the transition state for diffusion of O into the Si-terminated NbSi2(10-12) surface, 1.0 O atoms/nm², between its most stable site up to 2.15 Å deep and that 2.15 to 4.3 Å deep / rev-vdW-DF2 / h_O above the clean-surface top atomic plane: -2.51 Å / O–Si nearest-neighbour distance: 1.69 Å / O–Nb nearest-neighbour distance: 2.02 Å / q_Bader(O): -1.43 e
subsurface interstitial O under the Si/Ti-terminated C54-TiSi2(131) surface, axes a < b < c, the most weakly bound atom of an adsorbed layer of 9.5 O atoms/nm² (7 per cell), with the others left on the surface, most stable site up to 2.15 Å deep / rev-vdW-DF2 / h_O above the clean-surface top atomic plane: -0.35 Å / O–Si nearest-neighbour distance: 1.79 Å / O–Ti nearest-neighbour distance: 2.01 Å / d(O–O) to the nearest other atom of the adlayer: 2.42 Å / q_Bader(O): -1.58 e
subsurface interstitial O under the Ru(0001) surface, the most weakly bound atom of an adsorbed layer of 15.7 O atoms/nm² (9 per cell), with the others left on the surface, most stable site up to 2.15 Å deep / rev-vdW-DF2 / h_O above the clean-surface top atomic plane: -1.25 Å / O–Ru nearest-neighbour distance: 1.91 Å / d(O–O) to the nearest other atom of the adlayer: 3.30 Å / q_Bader(O): -0.90 e
the transition state for diffusion of O into the N-terminated ε-TaN(10-11) surface, 1.2 O atoms/nm², between its most stable site up to 2.15 Å deep and that 2.15 to 4.3 Å deep / rev-vdW-DF2 (remark: the saddle leads to a state with a displaced host atom) / h_O above the clean-surface top atomic plane: -1.41 Å / O–Ta nearest-neighbour distance: 1.97 Å / q_Bader(O): -1.25 e
the transition state for diffusion of O into the Al/Ru-terminated RuAl(110) surface, 1.3 O atoms/nm², between its most stable site on the surface and that up to 2.15 Å deep / rev-vdW-DF2 / h_O above the clean-surface top atomic plane: -0.67 Å / O–Al nearest-neighbour distance: 1.83 Å / O–Ru nearest-neighbour distance: 2.13 Å / q_Bader(O): -1.44 e